According to r2SCAN+D3(BJ), a neutral vacant Sb site (site 1 of 3) in ScSb$_{3}$Se$_{6}$ (#8) (30-atom simulation cell) (remark: doubtful) has a total spin moment per cell of 0.916 μ_B and a max. atomic spin moment m$_{s}$ of 0.106 μ_B. According to r2SCAN+rVV10, NiC$_{2}$N$_{2}$SeS (#8) has a polycrystalline shear modulus in the Voigt-Reuss-Hill approximation of 13.97 GPa, a Hill-averaged Young's modulus of 36.01 GPa, a max. atomic spin moment m$_{s}$ of 1.435 μ_B, a formation energy referenced to the C2/m phases of NiC$_{2}$N$_{2}$S$_{2}$ and NiC$_{2}$N$_{2}$Se$_{2}$ of 2.767 meV atom⁻¹ and a Poisson's ratio (Voigt–Reuss–Hill average) of 0.289. According to PBEsol, TaSbO5 (Pmc21) has a mean interatomic distance between antimony and its 5 nearest neighbouring atoms of 1.956 Å. According to PBEsol+DMFT, CoNi$_{2}$Sb (#123) has a largest paramagnetic-state d-shell local moment at long times of 0.321 μ_B and a maximum equal-time d-shell moment of 1.433 μ_B.